DFT results

AlF adsorbed on the Al-terminated (110) surface of γ-TiAl was studied in r²SCAN+rVV10//rev-vdW-DF2 (remark: the same calculation in rev-vdW-DF2 missed its lab check on binding energies; the slab's lower magnetic state isn't used), where its harmonic free energy of adsorption at 10 Pa and 200 °C equals -1.47 eV, its harmonic free energy of adsorption at 10 Pa and 300 °C equals -1.25 eV and its harmonic free energy of adsorption at 10 Pa and 400 °C equals -1.02 eV.

The recoil ejection of Cl from the surface of hydroxylated monoclinic HfO2(-111), with 2.3 terminal OH and 2.3 bridging OH per nm², then modified (OH replaced by Cl: 0.8 per nm²) (PKA: outermost Cl with 3 Cl–Hf bonds to the surface, direction: outward normal, cell: 1.31 nm², temperature: 0 K) was studied in RPBE on r²SCAN geometries (remark: not checked against measurements), where its energy to remove a neutral Cl atom to infinity without relaxation equals 5.03 eV.